First-principles data

amorphous HfO2 surface bearing 6.7 OH groups per nm², reaction O-H* + HfCpCl3 → O-HfCl3* + CpH (HfCpCl3 = trichloro(cyclopentadienyl)hafnium) at a full inhibitor layer of acetylacetone (enol) (bound by Hacac + OH* → C5H7O2* + H2O; 3.3 per nm²), less one molecule per cell,, in-plane cell area 1.19 nm², pressure of the gas 10 Pa
functional: transition-state theory on rev-vdW-DF2//r2SCAN+rVV10
remark: not checked against measurements; one patch of a glass that a learned potential made; with estimated vibrations
log10(k/s⁻¹) from the adsorbed state at 250 °C: -1.8

amorphous Al2O3 with 7.2 OH per nm², reaction O-[C3H9Si]* + ZnEt2 → O-ZnEt* + [C3H9Si]Et (ZnEt2 = diethylzinc) at a full inhibitor layer of (dimethylamino)trimethylsilane (bound by SiMe3(NMe2) + H* → SiC3H9* + C2H7N; 2.7 per nm²), 1.11 nm² cell, gas at 10 Pa
functional: transition-state theory on HSE06-D3(BJ)//r2SCAN+rVV10
remark: not checked against measurements; one patch of a glass that a learned potential made; the slab has a lower form; with estimated vibrations
log10(k/s⁻¹) from the adsorbed state at 250 °C: -7.0

wurtzite CoO(0001) with 5.7 bridging OH per nm² (a model of cobalt's native oxide), reaction O-[C3H9Si]* + HfCl4 → O-HfCl3* + [C3H9Si]Cl at a full inhibitor layer of (dimethylamino)trimethylsilane (bound by SiMe3(NMe2) + H* → SiC3H9* + C2H7N; 2.8 per nm²), less one molecule per cell,, 1.40 nm² cell, gas at 10 Pa
functional: transition-state theory on optB88-vdW//r2SCAN+rVV10
remark: not checked against measurements; a higher saddle may lie on the way; from a constrained structure, not a true saddle; this method nearly closes the oxide's gap; with estimated vibrations
log10(k/s⁻¹) from the adsorbed state at 250 °C: -8.8

bare ruthenium(0001), reaction [C8H17S]* + Hf(NMe2)4 → NMe2* + [C8H17S]Hf(NMe2)3 (Hf(NMe2)4 = tetrakis(dimethylamido)hafnium) at a full inhibitor layer of 1-octanethiol (bound by OctSH → C8H17S* + ½ H2; 5.7 per nm²), less one molecule per cell,, in-plane cell area 1.57 nm², pressure of the gas 10 Pa
functional: transition-state theory on rev-vdW-DF2//r2SCAN+rVV10
remark: not checked against measurements; from a constrained structure, not a true saddle; the reference layer relaxed to a lower form; with estimated vibrations
log10(k/s⁻¹) from the adsorbed state at 250 °C: -38.2

bare tungsten(110), reaction HfCp2Cl2 → C10H9Cl2Hf* + H* (by C-H scission; HfCp2Cl2 = dichlorobis(cyclopentadienyl)hafnium) at a full inhibitor layer of butanethiol (bound by BuSH → C4H9S* + ½ H2; 6.1 per nm²), in-plane cell area 1.48 nm², pressure of the gas 10 Pa
functional: transition-state theory on optB88-vdW//r2SCAN+rVV10
remark: not checked against measurements; from a constrained structure, not a true saddle; the inhibitors move aside, over an unknown barrier; with estimated vibrations
log10(k/s⁻¹) from the adsorbed state at 250 °C: -57.0

bare (100) face of TiN, reaction CCTBA → Co2(CO)5(C6H10)* + CO* (CCTBA = dicobalt hexacarbonyl tert-butylacetylene) at a full inhibitor layer of butanethiol (bound by BuSH → C4H9S* + ½ H2; 5.6 per nm²), less one molecule per cell,, in-plane cell area 1.78 nm², pressure of the gas 10 Pa
functional: transition-state theory on rev-vdW-DF2//r2SCAN+rVV10
remark: not checked against measurements; from a constrained structure, not a true saddle; its electronic state is in doubt; the reference layer relaxed to a lower form; with estimated vibrations
log10(k/s⁻¹) from the adsorbed state at 250 °C: -37.3

Si(100)-(2×1), with one NH2 and one H on each dimer, and every NH2 on the same side of the row, reaction Mo(CO)6 → MoC6O6(NH2)* (in which the surface's Si-N bond parts, with what it took from the surface in brackets), 1.18 nm² cell, gas at 10 Pa
functional: transition-state theory on ωB97M-V//r2SCAN+rVV10
remark: r2SCAN+rVV10 missed its lab check on sticking probabilities; with estimated vibrations
log10(k/s⁻¹) from the adsorbed state at 250 °C: -3.8

Cu2O(100) with 5.6 bridging OH per nm² (a model of copper's native oxide), carrying the product of O-H* + Mo(NtBu)2(NMe2)2 → O-Mo(NtBu)2(NMe2)* + HNMe2, reaction Mo(NtBu)2(NMe2)* + H2 → MoH(NtBu)(NHtBu)(NMe2)*, in-plane cell area 1.43 nm², pressure of the gas 10 Pa
functional: transition-state theory on rev-vdW-DF2//r2SCAN+rVV10
remark: not checked against measurements; a higher saddle may lie on the way; with estimated vibrations
log10(k/s⁻¹) from the adsorbed state at 250 °C: 3.3

amorphous SiO2 surface bearing 4.1 OH groups per nm², reaction O-[C3H9Si]* + Cu(hfac)2 → O-Cu(hfac)* + [C3H9Si]hfac (Cu(hfac)2 = bis(hexafluoroacetylacetonato)copper) at a full inhibitor layer of (dimethylamino)trimethylsilane (bound by SiMe3(NMe2) + H* → SiC3H9* + C2H7N; 2.8 per nm²), less one molecule per cell,, in-plane cell area 1.45 nm², pressure of the gas 10 Pa
functional: transition-state theory on rev-vdW-DF2//r2SCAN+rVV10
remark: not checked against measurements; from a constrained structure, not a true saddle; one patch of a glass that a learned potential made; the slab has a lower form; with estimated vibrations
log10(k/s⁻¹) from the adsorbed state at 250 °C: -10.0

bare copper(111), reaction [C8H17O3P]H* + Ru(EtCp)2 → [C8H17O3P]Ru(EtCp)* + EtCpH (Ru(EtCp)2 = bis(ethylcyclopentadienyl)ruthenium) at a full inhibitor layer of octylphosphonic acid (bound by OctPO3H2 → PC8H18O3* + ½ H2; 5.4 per nm²), less one molecule per cell,, in-plane cell area 1.48 nm², pressure of the gas 10 Pa
functional: transition-state theory on optB88-vdW//r2SCAN+rVV10
remark: not checked against measurements; from a constrained structure, not a true saddle; the reference layer relaxed to a lower form; with estimated vibrations
log10(k/s⁻¹) from the adsorbed state at 250 °C: -55.6